First-principles data

When an isolated pair of neutral C and W atoms (lowest electronic state found, head-on collision, by centre-of-mass energy) is calculated with scalar-relativistic Hartree-Fock (remark: not checked against measurements; lacks spin-orbit coupling, which matters here), the r_min(E = 1 eV) is 1.483 Å, the r_min(E = 3 eV) is 1.392 Å, the r_min(E = 10 eV) is 1.242 Å, the r_min(E = 30 eV) is 1.064 Å and the r_min(E = 100 eV) is 0.843 Å.

We ran scalar-relativistic CCSD(T) on the In + Sn system (two neutral atoms in free space) (lowest-energy electronic solution found, head-on encounter, energy as E_CM) (remark: not checked against measurements; less sure, as one determinant describes the pair poorly) and found that its r_min(E = 300 eV) is 0.989 Å.

We ran scalar-relativistic Hartree-Fock on the Ge + Hf system (two neutral atoms in free space) (lowest-energy electronic solution found, head-on encounter, energy as E_CM) (remark: not checked against measurements; lacks spin-orbit coupling, which matters here) and found that its r_min(E = 1 eV) is 2.060 Å, its r_min(E = 3 eV) is 1.942 Å, its r_min(E = 10 eV) is 1.681 Å, its r_min(E = 30 eV) is 1.418 Å and its r_min(E = 100 eV) is 1.131 Å.

When the Mg + V system (two neutral atoms in free space) (lowest-energy electronic solution found, head-on encounter, energy as E_CM) is calculated with scalar-relativistic LDA (remark: not checked against measurements), the r_min(E = 1000 eV) is 0.4197 Å and the r_min(E = 3000 eV) is 0.2677 Å.